First-principles data

1. formation of B(CH2)(CH3)2 and H2O from B(CH3)3 and OH via gas-phase abstraction: PW6B95-D3(BJ)//ωB97X-D3(BJ) (remark: the same calculation in ωB97M-V missed its lab check on activation energies) enthalpy of activation at 298 K (doublet pathway, from separated reactants) -9.6 kJ/mol
2. the gas-phase oxygen transfer Rh(hfac)(CO)2 + N2O → RhO(hfac)(CO)2 + N2, hfac: hexafluoroacetylacetonate: r2SCAN-D4//ωB97X-D3(BJ) (remark: the same calculation in ωB97M-V missed its lab check on activation energies; a far lower saddle may exist) Δ‡H at 298 K (triplet PES, referenced to separated reactants) 200.7 kJ/mol
3. gas-phase conversion of TiF4 to Ti(PH2)F3 via protonolysis by PH3 with release of HF: r2SCAN-D4//ωB97X-D3(BJ) (remark: the same calculation in ωB97M-V missed its lab check on activation energies; the saddle lies below the separated products) 298 K activation enthalpy for the singlet channel measured from the separated-reactant asymptote 140.5 kJ/mol
4. gas-phase silyl group transfer between Al(CH3)2Cl and Si2Cl6 producing Al(SiCl3)(CH3)Cl and SiCl3CH3: PW6B95-D3(BJ)//ωB97X-D3(BJ) (remark: not checked against measurements) 298 K activation enthalpy for the singlet channel measured from the separated-reactant asymptote 88.4 kJ/mol
5. the gas-phase protolysis PtHCl(CO)2 + H2 → PtH2(CO)2 + HCl: PW6B95-D3(BJ)//ωB97X-D3(BJ) (remark: the same calculation in ωB97M-V missed its lab check on activation energies) 298 K activation enthalpy for the singlet channel measured from the separated-reactant asymptote 127.3 kJ/mol
6. abstraction reaction IrH(CO)4 + O → Ir(CO)4 + OH in the gas phase: r2SCAN-D4//ωB97X-D3(BJ) (remark: the same calculation in ωB97M-V missed its lab check on activation energies; strong spin-orbit coupling is left out) Δ‡H at 298 K (triplet PES, referenced to separated reactants) -19.7 kJ/mol
7. gas-phase conversion of SiHF2N(CH3)2 to SiF3N(CH3)2 via protonolysis by HF with release of H2: CCSD(T)//ωB97X-D3(BJ) (remark: the same calculation in ωB97M-V missed its lab check on activation energies) 298 K activation enthalpy for the singlet channel measured from the separated-reactant asymptote 113.4 kJ/mol
8. vapor-phase ligand metathesis of In(CH3)3 with BBr3 giving In(CH3)2Br and BBr2CH3: r2SCAN-D4//ωB97X-D3(BJ) (remark: not checked against measurements) 298 K activation enthalpy for the singlet channel measured from the separated-reactant asymptote 11.0 kJ/mol
9. the gas-phase protolysis Pt(acac)2 + (CH3)3CNH2 → Pt((CH3)3CNH)(acac) + Hacac, Hacac: acetylacetone (enol), acac: acetylacetonate: PBE0-D3(BJ)//ωB97X-D3(BJ) (remark: the same calculation in ωB97M-V missed its lab check on activation energies; the saddle lies below the separated products) 298 K activation enthalpy for the singlet channel measured from the separated-reactant asymptote 77.9 kJ/mol
10. the gas-phase protolysis CrO2Cl2 + HN(CH3)2 → CrO2(N(CH3)2)Cl + HCl: PW6B95-D3(BJ)//ωB97X-D3(BJ) (remark: the same calculation in ωB97M-V missed its lab check on activation energies) 298 K activation enthalpy for the singlet channel measured from the separated-reactant asymptote 33.9 kJ/mol
11. gas-phase abstraction Si(CH3)3(N(CH3)2) + NH2 → Si(CH2)(CH3)2(N(CH3)2) + NH3: PW6B95-D3(BJ)//ωB97X-D3(BJ) (remark: the same calculation in ωB97M-V missed its lab check on activation energies) enthalpy of activation at 298 K (doublet pathway, from separated reactants) 21.3 kJ/mol
12. gas-phase reaction of (η5-C5H5)Ni(NO) with N2H4 to form Ni(NH2NH)(NO) and C5H6: r2SCAN-D4//ωB97X-D3(BJ) (remark: the same calculation in ωB97M-V missed its lab check on activation energies; the saddle lies below the separated products; spin-contaminated) 298 K activation enthalpy for the singlet channel measured from the separated-reactant asymptote 115.4 kJ/mol
13. the gas-phase protolysis MoHCp2I + HI → MoCp2I2 + H2: r2SCAN-D4//ωB97X-D3(BJ) (remark: the same calculation in ωB97M-V missed its lab check on activation energies) 298 K activation enthalpy for the singlet channel measured from the separated-reactant asymptote 92.3 kJ/mol
14. gas-phase reaction between WF6 and SiHCl yielding the insertion product W(SiHClF)F5: CCSD(T)//ωB97X-D3(BJ) (remark: the same calculation in ωB97M-V missed its lab check on activation energies; its basis overbinds saddles with such heavy atoms, so the barrier is probably too low) 298 K activation enthalpy for the singlet channel measured from the separated-reactant asymptote 31.2 kJ/mol
15. gas-phase protolysis SiH(N(CH3)2)3 + HCOOH → SiH(N(CH3)2)2(OCHO) + HN(CH3)2: ωB97M-V//ωB97X-D3(BJ) (remark: this method missed its lab check on activation energies) 298 K activation enthalpy for the singlet channel measured from the separated-reactant asymptote -26.9 kJ/mol
16. gas-phase conversion of HfCl4 to Hf(PH2)Cl3 via protonolysis by PH3 with release of HCl: ωB97M-V//ωB97X-D3(BJ) (remark: this method missed its lab check on activation energies) 298 K activation enthalpy for the singlet channel measured from the separated-reactant asymptote 150.2 kJ/mol
17. the gas-phase oxidative addition Ir(hfac)(CO)2 + N2H4 → Ir(hfac)(NH2)2(CO)2, hfac: hexafluoroacetylacetonate: PBE0-D3(BJ)//ωB97X-D3(BJ) (remark: the same calculation in ωB97M-V missed its lab check on activation energies; spin-contaminated) 298 K activation enthalpy for the singlet channel measured from the separated-reactant asymptote 172.1 kJ/mol
18. Al(N(CH3)2)3(g) + PH3(g) → Al(N(CH3)2)2(PH2)(g) + HN(CH3)2(g): ωB97M-V//ωB97X-D3(BJ) (remark: this method missed its lab check on activation energies) 298 K activation enthalpy for the singlet channel measured from the separated-reactant asymptote 65.7 kJ/mol
19. gas-phase addition Mo((CH3)3CN)2Cl2 + SiH2Cl2 → Mo(SiH2ClNC(CH3)3)((CH3)3CN)Cl3: PW6B95-D3(BJ)//ωB97X-D3(BJ) (remark: not checked against measurements; part of the path wasn't followed, so the barrier may be higher) 298 K activation enthalpy for the singlet channel measured from the separated-reactant asymptote 51.4 kJ/mol
20. gas-phase silyl group transfer between WO2Cl2 and SiH2Cl2 producing WO2(SiHCl2)Cl and HCl: PW6B95-D3(BJ)//ωB97X-D3(BJ) (remark: not checked against measurements) 298 K activation enthalpy for the singlet channel measured from the separated-reactant asymptote 168.0 kJ/mol
21. abstraction reaction B(CH3)3 + Br → B(CH2)(CH3)2 + HBr in the gas phase: CCSD(T)//ωB97X-D3(BJ) (remark: the same calculation in ωB97M-V missed its lab check on activation energies; the saddle lies below the separated products; its basis overbinds saddles with such heavy atoms, so the barrier is probably too low) enthalpy of activation at 298 K (doublet pathway, from separated reactants) 28.5 kJ/mol
22. vapor-phase ligand metathesis of SiH3N(CH3)2 with SnCl4 giving SiH2ClN(CH3)2 and SnHCl3: CCSD(T)//ωB97X-D3(BJ) (remark: not checked against measurements; its basis overbinds saddles with such heavy atoms, so the barrier is probably too low) 298 K activation enthalpy for the singlet channel measured from the separated-reactant asymptote 89.5 kJ/mol
23. gas-phase ligand-exchange reaction Ti(CH3)Cl3 + SiH3N(CH3)2 → Ti(N(CH3)2)(CH3)Cl2 + SiH3Cl: ωB97M-V//ωB97X-D3(BJ) (remark: not checked against measurements) 298 K activation enthalpy for the singlet channel measured from the separated-reactant asymptote 31.0 kJ/mol
24. gas-phase silylation Pt(MeCp)(CH3)3 + SiHCl3 → Pt(SiCl3)(MeCp)(CH3)2 + CH4: PBE0-D3(BJ)//ωB97X-D3(BJ) (remark: not checked against measurements; part of the path wasn't followed, so the barrier may be higher) 298 K activation enthalpy for the singlet channel measured from the separated-reactant asymptote 105.3 kJ/mol
25. vapor-phase reaction of the amidinate Ir(Me-amd)(CO)2 with H2O yielding IrH(Me-amd)(OH)(CO)2, Me-amd: N,N'-dimethylacetamidinate: PW6B95-D3(BJ)//ωB97X-D3(BJ) (remark: the same calculation in ωB97M-V missed its lab check on activation energies) 298 K activation enthalpy for the singlet channel measured from the separated-reactant asymptote 160.4 kJ/mol
26. gas-phase silyl group transfer between ReF6 and Si2Cl6 producing Re(SiCl3)F5 and SiCl3F: r2SCAN-D4//ωB97X-D3(BJ) (remark: not checked against measurements; strong spin-orbit coupling is left out) enthalpy of activation at 298 K (doublet pathway, from separated reactants) 218.9 kJ/mol
27. gas-phase insertion TaH3Cp2 + GeH2 → TaH2(GeH3)Cp2: PW6B95-D3(BJ)//ωB97X-D3(BJ) (remark: the same calculation in ωB97M-V missed its lab check on activation energies) 298 K activation enthalpy for the singlet channel measured from the separated-reactant asymptote -95.9 kJ/mol
28. gas-phase ligand exchange PtH(CH3)2Cp + SiH4 → PtH2(CH3)Cp + SiH3CH3: r2SCAN-D4//ωB97X-D3(BJ) (remark: not checked against measurements) 298 K activation enthalpy for the singlet channel measured from the separated-reactant asymptote 164.3 kJ/mol
29. gas-phase conversion of Nb(OH)2Cl3 to Nb(OH)3Cl2 via protonolysis by H2O with release of HCl: ωB97M-V//ωB97X-D3(BJ) (remark: this method missed its lab check on activation energies) 298 K activation enthalpy for the singlet channel measured from the separated-reactant asymptote 2.1 kJ/mol
30. gas-phase protolytic ligand exchange between NbF5 and CH3C(O)OH forming Nb(CH3C(O)O)F4 and HF: PW6B95-D3(BJ)//ωB97X-D3(BJ) (remark: the same calculation in ωB97M-V missed its lab check on activation energies; the saddle lies below the separated products) 298 K activation enthalpy for the singlet channel measured from the separated-reactant asymptote -8.8 kJ/mol
31. SiH(CH3)2(N(CH3)2) + BH3 → SiH2(CH3)(N(CH3)2) + BH2CH3 (gas phase, ligand exchange): r2SCAN-D4//ωB97X-D3(BJ) (remark: not checked against measurements) 298 K activation enthalpy for the singlet channel measured from the separated-reactant asymptote 23.0 kJ/mol
32. the gas-phase abstraction Ti(CH3)Cl3 + O → Ti(CH2)Cl3 + OH: ωB97M-V//ωB97X-D3(BJ) (remark: this method missed its lab check on activation energies; a lower saddle may exist) Δ‡H at 298 K (triplet PES, referenced to separated reactants) 24.5 kJ/mol